At the GGA-PBE level, zinc metaphosphate in C2/c, No. 15 (+2.25% shear strain between [001] and [010]) shows a mean NN distance of 1.584 Å, a minimum first-shell coordination distance d_min of P of 1.493 Å and a maximum distance from P to its first-shell neighbors of 1.617 Å.